We ran LAK + Boltzmann transport with a constant mean free path on orthorhombic Ir₃Lu₂Si₅ (space group Ibam) (r²SCAN geometry, c < a < b setting) (remark: not checked against measurements) and found that its orbital magnetoresistance with the field perpendicular to the current (three-axis average, field × mean free path = 100 T nm) is 4.1 %, its orbital magnetoresistance with the field perpendicular to the current (three-axis average, field × mean free path = 1000 T nm) is 80 %, its longitudinal orbital MR (three-axis average, field × mean free path = 100 T nm) is 2.1 % and its longitudinal orbital MR (three-axis average, field × mean free path = 1000 T nm) is 27 %. When an Y dopant on an In site in rhombohedral IGZO (ZnInGaO₄) (space group R3m) (ordered supercell, charge state 0, 1E+20 defects/cc, isotropic average) is calculated with PBEsol (partly with r²SCAN force constants) + T-matrix and Boltzmann transport (remark: the same calculation in r2SCAN missed its lab check; the real, disordered material conducts heat much less well), the lattice thermal conductivity κL at 300 K for a boundary mean free path of 20 nm is 5.35 W/mK, the lattice thermal conductivity κL at 300 K for a boundary mean free path of 100 nm is 9.56 W/mK and the lattice thermal conductivity κL at 300 K for a boundary mean free path of 1000 nm is 16.2 W/mK. When the 18 O atoms (those within 4 Å of the defect) at an O vacancy holding two H (charge 0; as two H on metals; the missing O was bonded to 2 In and 2 Zn; nearest metals In at 2.1 Å, Zn at 2.2 Å, Zn at 2.3 Å, In at 2.3 Å and Zn at 3.3 Å) in a-InZnO (In:Zn = 2:1) is calculated with r2SCAN (remark: not checked against measurements; a learned potential made the glass), the mean O 1s binding energy shift in the initial-state approximation, relative to the same atoms without the defect is 0.02 eV. We ran LAK on orthorhombic HfSb (space group Cmcm) (r2SCAN-optimized geometry with lattice parameters a < b < c) and found that its Sharvin conductance per unit area through the (001) plane is 0.275 ×10¹⁵ S/m², its Sharvin conductance per unit area through the (100) plane is 0.295 ×10¹⁵ S/m², its Sharvin conductance per unit area through the (010) plane is 0.249 ×10¹⁵ S/m², its Sharvin conductance per unit area through the (110) plane is 0.287 ×10¹⁵ S/m², its Sharvin conductance per unit area through the (101) plane is 0.291 ×10¹⁵ S/m² and its Sharvin conductance per unit area through the (011) plane is 0.264 ×10¹⁵ S/m². We ran HSE06 on V_O defect in the interface region of a-Al₂O₃ on a-InGa₃Zn₂O₈ (a-Al₂O₃ side, 3.0 Å from interface 1, site with 3 Al nearest neighbors, Fermi level at the valence band maximum of a-InGa₃Zn₂O₈, O₂ molecule reference) (remark: one site in one model; not checked against measurements) and found that its defect formation energy in charge state +1 is 3.06 eV and its defect formation energy in charge state 0 is 5.75 eV. We ran r²SCAN+rVV10 on rescaled rev-vdW-DF2 geometries on Al in place of one Ir atom 0.6 Å below the Si-terminated IrSi(011) surface (axes b < a < c, Al relaxes off the site) (remark: the same calculation in rev-vdW-DF2 missed its lab check on pure metals) and found that its substitutional energy of Al at the Ir site (μ_Al and μ_Ir from the pure solids) is 0.55 eV. We ran r²SCAN + T-matrix and Boltzmann transport on a Mg dopant on a Be site in wurtzite beryllium monoxide (isotropic average, with 1e20 neutral defects per cm³) (remark: this method missed its lab check) and found that its phonon thermal conductivity at 300 K with the defect's mass mismatch but unchanged force constants is 242 W/mK and its lattice thermal conductivity at 300 K with defect scattering from force-constant changes only is 227 W/mK. We ran r²SCAN ΔSCF on r²SCAN+rVV10 geometries on a C atom (bonded to 3 H and N; one of 8 alike) of intact adsorbed Hf(NMe2)4 on pristine tungsten (110) substrate (adsorbed at a surface density of 0.88 × 10¹⁴ per cm²) (remark: not checked against measurements; at best metastable, as a reacted form is lower; the hole is probably overscreened in this small cell; a charge-transfer final state, so the main line may lie higher) and found that its ΔBE(C 1s) vs. C bonded to 3 H and N in Hf(NMe2)4(g) after adding Φ of the adsorbate-free surface is 0.42 eV and its final-state (screening) part of the C 1s shift (relative to C bonded to 3 H and N in gaseous Hf(NMe2)4, after adding the adsorbate-free surface's work function) is -1.45 eV. We ran optB88-vdW//rev-vdW-DF2 on *CCH₂OH → *CCHOH + *H over Ir(111) (remark: not checked against measurements) and found that its surface reaction energy ΔE, each adsorbate in its own cell is -0.18 eV. When the gas-phase dissociative ionization e⁻ + GaMe2(NSi2H6) → GaMe2⁺ + NSi2H6 + 2 e⁻ is calculated with ωB97M-V//ωB97X-D3(BJ) (remark: not checked against measurements), the minimum energy thermochemically required for the reaction at 0 K is 10.17 eV. When the etch step (*Si)2(*SiI)SiI + I2(g) → (*Si)2SiI2 + *SiI2 (I2 breaking the Si-Si dimer bond) on dimer-reconstructed Si(100)-(2×1) surface with each dimer atom capped by one I (simulation cell with a 1.18 nm² cross-section parallel to the surface) is calculated with RPBE//r²SCAN+rVV10 (remark: not checked against measurements; a ligand bridges two atoms, which the equation doesn't show; includes the strain of a crowded layer; other bonds change too), the energy of reaction, separated reactants to product is 3.34 eV. We ran LAK + defect scattering theory on a C dopant on a Si site in hexagonal tantalum disilicide (TaSi₂) (space group P6₂22) (remark: not checked against measurements) and found that its Tr(Δρ0)/(3c) (c → 0) is 16.5 μΩ cm per at.%. We ran ωB97M-V//r²SCAN+rVV10 on the etch step *Hf + *OH + HF(g) + H2O(g) → *Hf-F + H2O(g) + H2O(g) (HF turning OH into H2O, with H2O as the proton's relay) on aminated monoclinic HfO₂(001) with bridging NH₂ and OH densities of 3.8 and 3.8 nm⁻² (simulation cell with a 1.06 nm² cross-section parallel to the surface) (remark: not checked against measurements; a barrierless path may exist; other bonds change too; the surface is metastable, as it has a lower form) and found that its barrier for the reverse step, starting from the adsorbed products is 1.06 eV and its overall barrier height with desorption, max(Ej − Ei) for state j after state i is 1.63 eV. We ran PBE0-D3(BJ)//ωB97X-D3(BJ) on the gas-phase dissociation Zr(NEtMe)4 → Zr(NEtMe)3 + NEtMe (remark: not checked against measurements) and found that its 0 K bond dissociation energy is 3.67 eV. When polar orthorhombic (Pca21) HfO2 with Ca on 3.12% of the cation sites and compensating vacancies on 1.56% of the O sites ((001) film at -2% biaxial strain, one quasi-random Hf31CaO63 cell, uniform polarization reversal through the tetragonal structure) is calculated with r²SCAN+rVV10 (remark: not checked against measurements), the ferroelectric switching barrier is 69.6 meV per formula unit, the ΔE(reversed − initial), same dopant site occupancy is 22.0 meV per formula unit and the ferroelectric polarization Ps along c, half of the total reversal 2P_s is 55.2 μC/cm2. We ran r2SCAN on Ca_Si-V_Si pair in orthorhombic calcium monosilicide (CaSi) (space group Cmcm) (remark: not checked against measurements; a lower path may exist; uses lower magnetic states in which it wasn't relaxed) and found that its a-axis migration volume is 26.1 Å³, its Vineyard prefactor for migration along a is 8.0 THz and its modulus of the transition state's imaginary vibrational frequency for the jump along the a axis is 2.6 THz. We ran ωB97M-V//ωB97X-D3(BJ) on the gas-phase dissociation FeH(CO)2⁺ → Fe(CO)2⁺ + H (remark: not checked against measurements; a ground state's spin is unsure; a structure keeps a stray imaginary mode) and found that its 0 K dissociation energy is 1.44 eV. When a free-standing (112) slab of tetragonal (P42/nmc) Hf₀.₅Zr₀.₅O₂ with 8 cation layers (uncapped, strained -1.5% along both in-plane axes, Hf and Zr each occupying every other cation plane, face indexed on a 3.6 × 3.6 × 5.2 Å lattice) is calculated with r²SCAN+rVV10 (remark: not checked against measurements), the layer-averaged cation Bader charge (cation layer 7, numbered from the side with the higher vacuum level) is 2.64 e and the layer-averaged cation Bader charge (cation layer 8, numbered from the side with the higher vacuum level) is 2.60 e. We ran ωB97M-V//r²SCAN+rVV10 on trichloro(propyl)silane adsorbed on model SiOCH: methylated a-SiO₂, 2.8 Si-CH₃ nm⁻², 1.4 OH nm⁻² (cell footprint 1.45 nm²) (remark: not checked against measurements; one patch of a glass that a learned potential made; the slab may have a lower form) and found that its adsorption energy of the intact molecule, negative when bound is -0.71 eV. We ran scalar-relativistic MP2 on a free pair of neutral copper and tungsten atoms (lowest-energy spin-unrestricted solution found) (remark: less sure, as one determinant describes the pair poorly; unlike r2SCAN's) and found that its number of excess majority-spin electrons at a distance of 1 Å is 5. When cyclo[C(C(CH)(CH₃))CHCHC(CH₂)CHCH]* + O* → cyclo[C(C(C)(CH₃))CHCHC(CH₂)CHCH]* + OH* on Ru(101̄1) is calculated with optB88-vdW//rev-vdW-DF2 (remark: the same calculation in rev-vdW-DF2 missed its lab check), the ETS − EIS, with the reactants adsorbed separately as the initial state is 1.48 eV. We ran DD-RSH-CAM on a W dopant on an Al site in monoclinic Al₇GaN₈ (space group Cm) (ordered alloy, Wyckoff position 4b, coordinated by 4 N at an average distance of 1.89 Å) and found that its nearest-neighbour W–N distance, charge state 0 is 2.00 Å, its Δr(W) from the lattice site, q = 0 is 0.20 Å, its nearest-neighbour W–N distance, charge state -2 is 2.12 Å and its Δr(W) from the lattice site, q = -2 is 0.25 Å. We ran r²SCAN on r²SCAN+rVV10 geometries on the reaction Si-N + NH3 → Si-NH2 + H-N of one molecule with one Si-N bond in amorphous hydrogenated silicon carbonitride (a-SiCN:H) containing 39 at.% hydrogen (Si₃₆N₂₂C₂₈H₅₄ model) (one typical 1.77 Å Si–N bond, bonded neighbours: 1 N and 3 C for the target Si, 3 Si for the outgoing N, whose back-bonds lie at 113° and 119° to the bond) (remark: barely checked against measurements; the glass is a bond-switching model; probably about 0.2 eV too low, to judge by coupled cluster on molecules) and found that its transition-state energy relative to the gas-phase molecule and pristine glass is 2.07 eV and its reaction barrier measured from the molecule's most stable state beside the bond is 2.32 eV. When the gas-phase reaction Zr(OH)2 → Zr(OH) + OH is calculated with a collision-limit estimate on ωB97M-V//PBE0-D3(BJ) (remark: not checked against measurements; spin-contaminated; a ground state's spin is unsure), the log10(k∞,max/s⁻¹) at 200 °C is -41.1, the log10(k∞,max/s⁻¹) at 300 °C is -30.9 and the log10(k∞,max/s⁻¹) at 400 °C is -23.7.